{"formula": "IrNiCu3Al5", "sg": "P4mm", "xc": "DFT-PBEsol", "remark": "doubtful", "shear modulus (VRH average) [GPa]": 52.92, "modulus of elasticity (Hill average) [GPa]": 142.9, "single-crystal elastic constant C11 [GPa]": 189.8, "single-crystal elastic constant C13 [GPa]": 150.4, "single-crystal elastic constant C33 [GPa]": 174.7, "Poisson's ratio (Hill)": 0.350}
{"formula": "MgSnH6", "sg": "P312", "xc": "PET-MAD-S 1.6 (machine-learned potential)", "shear modulus (VRH average) [GPa]": 26.08, "modulus of elasticity (Hill average) [GPa]": 61.59, "single-crystal elastic constant C11 [GPa]": 59.82, "single-crystal elastic constant C12 [GPa]": 19.04, "single-crystal elastic constant C13 [GPa]": 14.63, "single-crystal elastic constant C33 [GPa]": 73.63}
{"formula": "C₃₄H₂₄S₂", "sg": "C2/c", "xc": "rVV10", "shear modulus (VRH average) [GPa]": 5.21, "modulus of elasticity (Hill average) [GPa]": 14.01, "Poisson's ratio (Hill)": 0.344}
{"formula": "MgSc₂SiO₆", "sg": "R3̄", "xc": "DFT (r2SCAN)", "shear modulus (VRH average) [GPa]": 98.34, "modulus of elasticity (Hill average) [GPa]": 244.4, "single-crystal elastic constant C11 [GPa]": 354.2, "single-crystal elastic constant C12 [GPa]": 135.3, "single-crystal elastic constant C13 [GPa]": 53.01}
{"formula": "Pb₃CdSe₄", "sg": "R3̄m", "xc": "GFN1-xTB (tight binding)", "shear modulus (VRH average) [GPa]": 25.24, "modulus of elasticity (Hill average) [GPa]": 67.92, "single-crystal elastic constant C11 [GPa]": 107.4, "single-crystal elastic constant C12 [GPa]": 52.49, "single-crystal elastic constant C13 [GPa]": 61.36, "single-crystal elastic constant C33 [GPa]": 95.51}
{"formula": "Cs₃MnCl₅", "sg": "I4/mcm", "xc": "DFT-PBEsol", "shear modulus (VRH average) [GPa]": 7.28, "modulus of elasticity (Hill average) [GPa]": 18.42, "single-crystal elastic constant C11 [GPa]": 18.76, "single-crystal elastic constant C12 [GPa]": 8.24, "single-crystal elastic constant C13 [GPa]": 10.79, "single-crystal elastic constant C33 [GPa]": 21.57}
{"formula": "C₁₈H₁₅ClF₃NO", "sg": "P1", "xc": "SevenNet-l3i5+D3(BJ) (machine-learned potential)", "shear modulus (VRH average) [GPa]": 4.44, "modulus of elasticity (Hill average) [GPa]": 11.70, "Poisson's ratio (Hill)": 0.319}
{"formula": "ordered Hg₀.₇₅Mg₀.₂₅Te", "sg": "R3m", "xc": "DFT-PBEsol", "shear modulus (VRH average) [GPa]": 13.07, "modulus of elasticity (Hill average) [GPa]": 35.38, "single-crystal elastic constant C11 [GPa]": 62.85, "single-crystal elastic constant C12 [GPa]": 32.45, "single-crystal elastic constant C13 [GPa]": 26.95, "single-crystal elastic constant C33 [GPa]": 63.54}
{"formula": "GaFe", "sg": "Pm3̄m", "xc": "PET-OMat-S (machine-learned potential)", "shear modulus (VRH average) [GPa]": 56.31, "modulus of elasticity (Hill average) [GPa]": 151.7, "largest normal-mode wavenumber at the simulation cell's Brillouin-zone center [1/cm]": 251.2, "Poisson's ratio (Hill)": 0.347, "polycrystalline longitudinal elastic wave velocity v_l [km s⁻¹]": 5.287, "transverse acoustic velocity v_T in polycrystalline form [km s⁻¹]": 2.558}
{"formula": "TiS2", "sg": "P63mc", "xc": "r2SCAN+rVV10", "shear modulus (VRH average) [GPa]": 25.73, "modulus of elasticity (Hill average) [GPa]": 64.19, "single-crystal elastic constant C11 [GPa]": 156.7, "single-crystal elastic constant C12 [GPa]": 32.12, "single-crystal elastic constant C13 [GPa]": 10.29}
{"formula": "CdGa₂PbAs₄", "sg": "I4̄2m", "xc": "PET-OMat-S+D3(BJ) (machine-learned potential)", "shear modulus (VRH average) [GPa]": 24.38, "modulus of elasticity (Hill average) [GPa]": 63.70, "single-crystal elastic constant C11 [GPa]": 73.49, "single-crystal elastic constant C12 [GPa]": 46.40, "single-crystal elastic constant C13 [GPa]": 43.37, "single-crystal elastic constant C33 [GPa]": 80.79}
{"formula": "SrFe₂O₆", "sg": "P6₃/mcm", "case": "in the SrRu₂O₆ lattice", "xc": "DFT-PBEsol", "shear modulus (VRH average) [GPa]": 38.13, "modulus of elasticity (Hill average) [GPa]": 95.57, "single-crystal elastic constant C11 [GPa]": 151.0, "single-crystal elastic constant C12 [GPa]": 51.44, "single-crystal elastic constant C13 [GPa]": 30.54, "single-crystal elastic constant C33 [GPa]": 84.66}
{"formula": "ZnAlNSe", "sg": "R3m", "xc": "MACE-MPA-0 (machine-learned potential)", "shear modulus (VRH average) [GPa]": 39.22, "modulus of elasticity (Hill average) [GPa]": 104.2, "single-crystal elastic constant C11 [GPa]": 146.1, "single-crystal elastic constant C12 [GPa]": 67.52, "single-crystal elastic constant C13 [GPa]": 69.66, "single-crystal elastic constant C33 [GPa]": 222.7}
{"formula": "MoPd₃", "sg": "P6₃/mmc", "xc": "PET-OMat-S (machine-learned potential)", "shear modulus (VRH average) [GPa]": 77.20, "modulus of elasticity (Hill average) [GPa]": 206.6, "single-crystal elastic constant C11 [GPa]": 324.5, "single-crystal elastic constant C12 [GPa]": 162.8, "single-crystal elastic constant C13 [GPa]": 144.4, "single-crystal elastic constant C33 [GPa]": 360.1}
{"formula": "GaAsS₄", "sg": "I4̄", "case": "in the InAsS₄ lattice", "xc": "DFT (r2SCAN)", "shear modulus (VRH average) [GPa]": 13.50, "modulus of elasticity (Hill average) [GPa]": 31.11, "single-crystal elastic constant C11 [GPa]": 31.36, "single-crystal elastic constant C12 [GPa]": -4.29, "single-crystal elastic constant C13 [GPa]": 14.18}
{"formula": "Pb₄SnSeTe₄", "sg": "I4/mmm", "xc": "DFT-PBEsol", "shear modulus (VRH average) [GPa]": 27.67, "modulus of elasticity (Hill average) [GPa]": 69.20, "single-crystal elastic constant C11 [GPa]": 81.73, "single-crystal elastic constant C12 [GPa]": 51.17, "single-crystal elastic constant C13 [GPa]": 5.49}